According to BEEF-vdW on rev-vdW-DF2 geometries, an ordered monolayer of the phosphonic acid C8H19O3P (R-PO(OH)2 → RPO3* + H2, R = octyl) on bare Mo(110) surface (4.09 molecules per nm², 2 per cell) (remark: not checked against measurements) has a monolayer formation energy per molecule from the uncoated substrate and the vapor (negative values favorable) of -3.38 eV and a WF of the uncoated surface of 4.80 eV.
According to BEEF-vdW on rev-vdW-DF2 geometries, an ordered monolayer of the amine C18H39N (R-NH2 → RNH2*, R = octadecyl) on bare W(110) surface (4.72 molecules per nm², 1 per cell) (remark: not checked against measurements) has a monolayer formation energy per molecule from the uncoated substrate and the vapor (negative values favorable) of -2.06 eV and a WF of the uncoated surface of 5.07 eV.
At the r2SCAN+rVV10 on rev-vdW-DF2 geometries level, an ordered monolayer of the carboxylic acid C3H6O2 (R-COOH → RCOO* + ½ H2, R = ethyl) on bare Ru(0001) (4.54 molecules per nm², 2 per cell) (remark: not checked against measurements) shows a monolayer formation energy per molecule from the uncoated substrate and the vapor (negative values favorable) of -1.72 eV and a WF of the uncoated surface of 5.16 eV.
According to BEEF-vdW on rev-vdW-DF2 geometries, an ordered monolayer of the phosphonic acid C10H6F17O3P (R-PO(OH)2 → RPO3H* + ½ H2, R = 1H,1H,2H,2H-perfluorodecyl) on bare Cu(100) surface (3.16 molecules per nm², 1 per cell) (remark: not checked against measurements) has a monolayer formation energy per molecule from the uncoated substrate and the vapor (negative values favorable) of -1.92 eV and a WF of the uncoated surface of 4.73 eV.
According to optB88-vdW on rev-vdW-DF2 geometries, an ordered monolayer of the alcohol C10H5F17O (R-OH → RO* + H*, R = 1H,1H,2H,2H-perfluorodecyl, H* on a surface anion) on bare monoclinic HfO2(-111) (3.44 molecules per nm², 3 per cell) (remark: not checked against measurements; protons moved, so the layer isn't quite the equation's product) has a monolayer formation energy per molecule from the uncoated substrate and the vapor (negative values favorable) of -2.65 eV.
According to r2SCAN+rVV10 on rev-vdW-DF2 geometries, an ordered monolayer of the phosphonic acid C12H24F3O3P (R-PO(OH)2 → RPO3H* + H*, R = 12,12,12-trifluorododecyl, H* on a surface anion) on bare α-Al2O3(0001) (3.41 molecules per nm², 2 per cell) (remark: not checked against measurements; protons moved, so the layer isn't quite the equation's product; includes a rearrangement of the surface) has a monolayer formation energy per molecule from the uncoated substrate and the vapor (negative values favorable) of -4.79 eV.
According to optB88-vdW on rev-vdW-DF2 geometries, an ordered monolayer of the sulfonic acid C10H5F17O3S (R-SO3H → RSO3* + H*, R = 1H,1H,2H,2H-perfluorodecyl, H* on a surface anion) on bare monoclinic WO3(001) (1.84 molecules per nm², 1 per cell) (remark: not checked against measurements; protons moved, so the layer isn't quite the equation's product) has a monolayer formation energy per molecule from the uncoated substrate and the vapor (negative values favorable) of -2.55 eV.
According to BEEF-vdW on rev-vdW-DF2 geometries, an ordered monolayer of the phosphonic acid C4H11O3P (R-PO(OH)2 → RPO3H* + ½ H2, R = butyl) on bare Ta(110) surface (5.21 molecules per nm², 2 per cell) (remark: not checked against measurements; a proton has passed between the heads, so the equation gives their average form) has a monolayer formation energy per molecule from the uncoated substrate and the vapor (negative values favorable) of -2.55 eV.
According to rev-vdW-DF2, an ordered monolayer of the thiol C4H10S (R-SH → RS* + H*, R = butyl, H* on a surface anion) on bare rutile TiO2(110) (2.61 molecules per nm², 1 per cell) (remark: not checked against measurements; sensitive to the slab's thickness) has a monolayer formation energy per molecule from the uncoated substrate and the vapor (negative values favorable) of -1.12 eV and a monolayer formation energy per unit area from the uncoated surface and the gas (negative if favourable) of -2.9 eV/nm².
At the r2SCAN+rVV10 on rev-vdW-DF2 geometries level, an ordered monolayer of the sulfonic acid C12H26O3S (R-SO3H → RSO3* + ½ H2, R = dodecyl) on bare Co(0001) surface (4.76 molecules per nm², 1 per cell) (remark: not checked against measurements) shows a monolayer formation energy per molecule from the uncoated substrate and the vapor (negative values favorable) of -2.33 eV and a WF of the uncoated surface of 5.12 eV.
At the BEEF-vdW on rev-vdW-DF2 geometries level, an ordered monolayer of the phosphonic acid C12H27O3P (R-PO(OH)2 → RPO3* + H2, R = dodecyl) on clean TiN(100) (3.2 molecules per nm², 2 per cell) (remark: not checked against measurements) shows a monolayer formation energy per molecule from the uncoated substrate and the vapor (negative values favorable) of -3.55 eV and a WF of the uncoated surface of 3.14 eV.
According to BEEF-vdW on rev-vdW-DF2 geometries, an ordered monolayer of the aminosilane C12H29NSi (O-H* + R-SiMe2(NMe2) → O-SiMe2R* + HNMe2, R = octyl) on OH-terminated α-quartz SiO2(0001) with 9.7 geminal OH groups per nm² (1.95 molecules per nm², 2 per cell) (remark: not checked against measurements) has a monolayer formation energy per molecule from the uncoated substrate and the vapor (negative values favorable) of -0.97 eV.